Computed values

[PBEsol] PbBeZnSe3 [P3m1]: computed smallest direct gap = 0.912 eV
[vdW-DF-cx] Rb2LaInTe4 [P2/m] (remark: doubtful: the gap is so narrow that the bands may be crossed or inverted): computed smallest direct gap = 0.042 eV